Computed values

r2SCAN meta-GGA gives the neutral N self-interstitial in HfN2Ti [P63/mmc] (calculated in a cell of 32 atoms) a largest shift of a host atom of 0.671 Å.
HSE06 hybrid DFT predicts that As2AuTi6 [P-62m] has a density of states within about 0.2 eV of the Fermi level of 0.473 states/eV per atom.
HSE06 hybrid DFT predicts that the (110) surface of NbO4Ru [I41md] (4.8 Å thick layer) (remark: doubtful: it includes the strain energy of another functional's geometry) has a surface energy of 1.08 J/m².
r2SCAN+D3(BJ) gives a Sn dopant on a Nb site in Ba2LaNbO6 [C2/m] (25% Sn-doped) a net spin moment of the cell of 1 μB and a largest spin moment on one atom of 0.112 μB.
r2SCAN meta-GGA gives an Au dopant on a Pt site (next to 8 Ag and 4 Pt) in Ag6Pt5 [Cm] (1 in every 15 substituted) a lattice constant a of 14.69 Å, a lattice constant b of 2.802 Å, a lattice constant c of 8.703 Å, a mean distance from the doped site to its 12 nearest neighbours of 2.861 Å and a change in volume per atom of 0.463 %.
r2SCAN+SOC predicts that the neutral In self-interstitial in In2Te [P-3m1] (in the indium-rich limit, using a cell of 54 atoms) (remark: doubtful: it includes the strain energy of another functional's geometry) has a formation energy of 1.09 eV.
DD-r2SCANH gives ZnSnO3 [R-3c] a computed band gap of 3.92 eV. Experimentally, ZnSnO3 (phase not stated) has a band gap of 3.5 eV (1e+20 carriers per cm³).
DD-r2SCANH predicts that monoclinic arsenic(III) selenide has a computed widest gap near the Fermi level of 2.080 eV and a computed gap between filled and empty levels of 2.080 eV. In experiments on it, the band gap is 2.1 eV (crystalline).
HSE06 hybrid DFT predicts that Ga3Rh4Sc [R-3m] has a density of states within about 0.4 eV of the Fermi level of 0.220 states/eV per atom.
r2SCAN meta-GGA gives a neutral Cu vacancy (14-fold site) in Zr2PdNiCu2Ga2 [P-4m2] (32-atom cell, from the pure elements) a formation energy of 0.17 eV.
MACE-MPA-0 (machine-learned potential) predicts that the (001) surface of ScZr8 [I4/mmm] (8.8 Å thick layer) has a surface energy of 1.32 J/m².
DFT (PBEsol) gives Ge2NbSi4W2 [Fmm2] a density of states within about 0.4 eV of the Fermi level of 0.264 states/eV per atom.
DFT (PBEsol) gives the (001) surface of KInS [Cmcm] (6.0 Å film) a surface energy of 0.23 J/m².
DFT (PBEsol) gives the (11-20) surface of BaPd2Ga [R-3m] (8.8 Å film) (remark: doubtful) a density of states within about 0.2 eV of the Fermi level of 0.529 states/eV per atom.
optPBE-vdW gives Zr substituting for Sc (5-fold site) in Sc3AlO6 [C2/m] (1 in 12) a computed widest gap near the Fermi level of 3.048 eV and a computed gap between filled and empty levels of 0.287 eV.
r2SCAN+SOC predicts that a neutral Pt antisite on the Zr site (15-fold site) in PtRh2Zr5 [Fmmm] (calculated in a cell of 32 atoms) has a density of states within about 0.4 eV of the Fermi level of 0.923 states/eV per atom.
PET-OMAD-S (machine-learned potential) gives a neutral Ge vacancy (4-fold site) in Ba2AuIn4Ge3 [P-4m2] (30-atom cell, from the pure elements) a formation energy of 0.15 eV.
r2SCAN meta-GGA gives the neutral As self-interstitial in AsIn4PSb2 [I-42m] (32-atom supercell, referenced to the pure elements) (remark: doubtful) a formation energy of 2.15 eV.
PET-MAD-S 1.6 (machine-learned potential) gives Hf6Ni2CO [C2/m] a transverse speed of sound in a polycrystal of 2.513 km/s and an elastic Debye temperature of 332.7 K.
SOGGA predicts that Si substituting for Ni in NiO [R-3m] (1 in 14) (remark: doubtful: the moment doesn't fit the electron count, so bands are partly filled on this k-mesh) has a net spin moment of the cell of 0.701 μB and a largest spin moment on one atom of 1.244 μB.
DFT (PBEsol) predicts that InLa2Pd3Si4 [P-4m2] has a density of states within about 0.4 eV of the Fermi level of 0.343 states/eV per atom.
DFT (PBEsol) predicts that Ni5Si [Cmmm] has a net magnetic moment of 0.09 μB per atom.
HSE06 hybrid DFT predicts that the (010) surface of TaNi4Ga [C2/m] (11.7 Å film) has a density of states within about 0.2 eV of the Fermi level of 0.397 states/eV per atom.
r2SCAN meta-GGA predicts that As5In7Sb3Ti [Cm] (dopants on nearby sites) has a lattice constant a of 12.52 Å, a lattice constant b of 8.854 Å, a lattice constant c of 18.56 Å and a shortest distance between the two Ti atoms of 3.577 Å.